{"compound": "Pd7InP2", "space_group": "I4/mmm", "method": "r2SCAN meta-GGA", "Bader volume averaged over Pd sites [Å^3]": 16.3, "Bader volume averaged over In sites [Å^3]": 15.0, "Bader volume averaged over P sites [Å^3]": 12.8}
{"compound": "NbB3", "space_group": "#15", "method": "r2SCAN meta-GGA", "Bader volume averaged over Nb sites [Å^3]": 11.5, "Bader volume averaged over B sites [Å^3]": 7.7}
{"compound": "C10H14MnN4O8", "space_group": "#2", "method": "r2SCAN+rVV10", "Bader volume averaged over Mn sites [Å^3]": 10.3, "Bader volume averaged over C sites [Å^3]": 8.9, "Bader volume averaged over O sites [Å^3]": 17.3, "Bader volume averaged over N sites [Å^3]": 12.6, "Bader volume averaged over H sites [Å^3]": 3.5}
{"compound": "CdZr4P6O24", "space_group": "#148", "method": "r2SCAN meta-GGA", "Bader volume averaged over Cd sites [Å^3]": 16.9, "Bader volume averaged over Zr sites [Å^3]": 10.1, "Bader volume averaged over P sites [Å^3]": 2.8, "Bader volume averaged over O sites [Å^3]": 16.9}
{"compound": "β-Mo2N", "method": "r2SCAN meta-GGA", "Bader volume averaged over Mo sites [Å^3]": 13.6, "Bader volume averaged over N sites [Å^3]": 8.6}
{"compound": "Rb3PrNd2Te6", "space_group": "C2/m", "method": "r2SCAN+rVV10", "Bader volume averaged over Rb sites [Å^3]": 29.9, "Bader volume averaged over Pr sites [Å^3]": 22.4, "Bader volume averaged over Nd sites [Å^3]": 21.7, "Bader volume averaged over Te sites [Å^3]": 52.2}
{"compound": "Cu8K3S6", "space_group": "#12", "method": "r2SCAN meta-GGA", "Bader volume averaged over K sites [Å^3]": 20.5, "Bader volume averaged over Cu sites [Å^3]": 12.7, "Bader volume averaged over S sites [Å^3]": 24.7}
{"compound": "Fe3Ca3N5", "space_group": "#2", "method": "r2SCAN meta-GGA", "Bader volume averaged over Ca sites [Å^3]": 12.6, "Bader volume averaged over Fe sites [Å^3]": 9.9, "Bader volume averaged over N sites [Å^3]": 15.7}
{"compound": "Ca7Ba3", "space_group": "#12", "method": "r2SCAN meta-GGA", "Bader volume averaged over Ba sites [Å^3]": 46.6, "Bader volume averaged over Ca sites [Å^3]": 50.3}
{"compound": "Al2GaCsI8", "space_group": "#148", "method": "r2SCAN+rVV10", "Bader volume averaged over Cs sites [Å^3]": 42.3, "Bader volume averaged over Ga sites [Å^3]": 24.9, "Bader volume averaged over Al sites [Å^3]": 6.8, "Bader volume averaged over I sites [Å^3]": 52.3}
{"compound": "RuTaSi", "space_group": "#189", "method": "r2SCAN meta-GGA", "Bader volume averaged over Ta sites [Å^3]": 13.6, "Bader volume averaged over Ru sites [Å^3]": 16.7, "Bader volume averaged over Si sites [Å^3]": 13.4}
{"compound": "HfRb2S4", "space_group": "#61", "method": "r2SCAN+rVV10", "Bader volume averaged over Rb sites [Å^3]": 27.1, "Bader volume averaged over Hf sites [Å^3]": 12.6, "Bader volume averaged over S sites [Å^3]": 31.1}
{"compound": "CaCuAs2", "space_group": "Cmcm", "method": "r2SCAN meta-GGA", "Bader volume averaged over Ca sites [Å^3]": 14.2, "Bader volume averaged over Cu sites [Å^3]": 14.4, "Bader volume averaged over As sites [Å^3]": 25.4}
{"compound": "Ag2Pd2Mg", "space_group": "#12", "method": "r2SCAN meta-GGA", "Bader volume averaged over Mg sites [Å^3]": 5.7, "Bader volume averaged over Pd sites [Å^3]": 19.5, "Bader volume averaged over Ag sites [Å^3]": 18.0}
{"compound": "CuAg4F7", "space_group": "#2", "method": "r2SCAN+U", "Bader volume averaged over Ag sites [Å^3]": 17.4, "Bader volume averaged over Cu sites [Å^3]": 8.9, "Bader volume averaged over F sites [Å^3]": 12.4}
{"compound": "W2Ta4Ti5", "space_group": "#2", "method": "r2SCAN meta-GGA", "Bader volume averaged over Ti sites [Å^3]": 13.3, "Bader volume averaged over Ta sites [Å^3]": 19.5, "Bader volume averaged over W sites [Å^3]": 22.3}